{"formula": "Rb2P3", "sg": "Fmmm", "case": "electrons", "xc": "HSE06 + spin-orbit coupling", "maximum power factor divided by relaxation time at 300 K with a Seebeck coefficient magnitude of at least 100 μV/K [×10¹⁰ W/(m K² s)]": 6.3}
{"formula": "WSrON₂", "sg": "P1", "case": "F atom occupying an O lattice site (F_O), 1a site at x = 0.49, y = 0.0, z = 0.04, in equilibrium with the competing phases the host would decompose into", "xc": "r²SCAN with HSE06 band edges", "remark": "further charges may be stable", "defect formation enthalpy with the Fermi energy at midgap [eV]": -0.31}
{"formula": "PtTaTe₅", "sg": "Cmcm", "xc": "r²SCAN+rVV10", "Vzz(Pt) [×10²¹ V/m²]": -5.11, "asymmetry parameter η of the Pt EFG tensor": 0.23}
{"formula": "AgPt₂Ca₃", "sg": "Cmmm", "xc": "DFT-r2SCAN", "Vzz(Pt) [×10²¹ V/m²]": 3.23, "asymmetry parameter η of the Pt EFG tensor": 0.05, "asymmetry parameter η of the Ag EFG tensor": 0.60}
{"formula": "Sr₄GeSb", "sg": "C2/c", "xc": "DFT-r2SCAN", "magnitude of the Sb quadrupole coupling constant [MHz]": 87.3, "maximum antimony nuclear quadrupole resonance (NQR) frequency [MHz]": 23.5}
{"formula": "IrGaYO₆", "sg": "P3̄1c", "xc": "DFT-r2SCAN", "calculated bandgap [eV]": 0.5}
{"formula": "potassium metaborate", "sg": "R3̄c", "case": "300 K", "xc": "DFT-r2SCAN", "κ_lat (a axis) [W/(m K)]": 1.3, "κ_lat (b axis) [W/(m K)]": 1.3, "κph ∥ c [W/(m K)]": 0.98}
{"formula": "C₈H₇CuO₂S", "sg": "Pc", "xc": "r²SCAN + spin-orbit coupling", "undoped Seebeck coefficient at 600 K in the density-of-states scattering model [μV K⁻¹]": 525, "undoped Seebeck coefficient at 900 K in the density-of-states scattering model [μV K⁻¹]": 558}
{"formula": "Ca5TaN4F2", "sg": "Amm2", "xc": "DFT-r2SCAN", "net magnetization [μB per atom]": 0.0}
{"formula": "Ba3Ir", "sg": "Cmmm", "xc": "r²SCAN+rVV10", "ħω_p [eV]": 1.99, "root-mean-square Fermi velocity [×10⁵ m/s]": 3.36, "ρ·λ [×10⁻¹⁶ Ω m²]": 45.1, "lowest Drude plasma frequency [eV]": 1.48, "maximum plasma energy ħω_p [eV]": 2.31, "ρλ along the most favorable axis [×10⁻¹⁶ Ω m²]": 34.0}
{"formula": "Ag4AuSe2", "sg": "Cc", "case": "197Au Mössbauer spectrum", "xc": "DFT-r2SCAN", "gold quadrupole splitting Δ [mm/s]": -2.44, "Vzz(Au) [×10²¹ V/m²]": -23.0, "asymmetry parameter η of the Au EFG tensor": 0.12}
{"formula": "V3Mn4Fe", "sg": "P4/mmm", "xc": "r²SCAN + spin-orbit coupling", "magnetocrystalline anisotropy coefficient [MJ/m³]": -0.27, "MCA energy [meV per magnetic atom]": -0.022}